Co3RuSi4 in R3 (biaxially strained by +3% in the (0001) plane) was studied in PBE, where its cell volume per atom equals 12.0 Å3/atom.
Sn2ZnCuO6 in R3 was studied in SevenNet-l3i5 (machine-learned potential), where its lowest Γ-point phonon frequency excluding acoustic modes (imaginary reported as negative) equals 98.52 cm⁻¹.
PbTiBa2O6 in Fm-3m was studied in LAK, where its direction-averaged hole mass m_h (harmonic mean) equals 1.229 m₀.
Within PW91, R8 Si in R-3 is found to have a relative energy ΔE vs. the lonsdaleite-type polymorph of 156.2 meV per atom.
Within r²SCAN, Mn5V5Si6 in P31m (remark: not the ground state; doubtful: it includes the strain energy of another functional's geometry) is found to have a ΔH_f of -0.44 eV/atom.
Within HSE06@PBE, PtBrCl in Cc (biaxially strained by +1.5% in the (010) plane) is found to have a calculated minimum direct band gap of 2.504 eV.
InGa2N3 in C2/m was studied in PBEsol, where its mass per unit volume equals 7.740 g/cc, its avg. NN distance r_NN equals 2.123 Å, its unit-cell edge length a equals 16.05 Å, its unit-cell edge length b equals 3.080 Å, its c-axis length equals 5.449 Å and its β angle of the conventional unit cell equals 109.3 °.
Cs2CrCl4 in I4/mmm (+2% biaxial strain in the (001) plane) was studied in PBE (remark: doubtful: it includes the strain energy of another functional's geometry), where its ΔE vs. the undeformed cell equals -6.463 meV per atom.
Within PBE, Au2MnLa in P4/mmm is found to have a calculated band gap of 0.00 eV.
ordered InSe0.5S0.5 in R3m (at 6 GPa) was studied in PBE+D3, where its cell volume per atom equals 24.6 Å3/atom.
BiTiLa2O6 in R3 was studied in PBE+U (remark: doubtful), where its direction-averaged hole mass m_h (harmonic mean) equals 4.342 m₀.
Fe4ScSi2 in P42/mnm was studied in PBE, where its largest atomic spin magnetic moment equals 1.100 μB.